Computed values

gas-phase H2O activation by MoI4 through oxidative addition to yield MoH(OH)I4 by PW6B95-D3(BJ)//ωB97X-D3(BJ) (remark: the same calculation in ωB97M-V missed its lab check on transition metals' reaction enthalpies) => reaction enthalpy ΔH_r (298 K) 102.0 kJ/mol
α-quartz GeO2, N(O)-N(O) complex, charge -1, spin 1/2, about C1 symmetry, nucleus: O with 2 Ge at 1.73 to 1.77 Å, 2.91 Å from the atom with the most spin by DFT-HSE06 (remark: this charge is never the stable one) => a_iso(¹⁷O) -5.05 MHz, electron–nuclear dipolar coupling constant T for ¹⁷O (A∥ = A_iso + 2T) -2.81 MHz, C_Q(¹⁷O) -7.77 MHz, η 0.49, atomic spin population (Voronoi partitioning) 0.015 electrons, atomic s spin population ρ_s (PAW sphere) 0.001 electrons
hydroxylated α-Al2O3(0001) (15.3 bridging OH/nm²), band of the C-H stretch of CH bonded to two C and Ru (5 modes per cell) at the reacting site after the step O-H* + RuCp2 → O-Ru(C5H5)* + CpH, 1.4 nm² cell by DFT-PBEsol (remark: such values missed their lab check in r2SCAN+rVV10; the product may have lower forms) => intensity-weighted centroid of the harmonic frequencies 3118 1/cm
TaC [No. 225], self-supporting film (orientation (111), thickness 2.97 nm), 23 atomic layers, both faces Ta-terminated by DFT-r2SCAN => g(E_F), electronic density of states per atom at the Fermi level 0.314 states/(eV atom)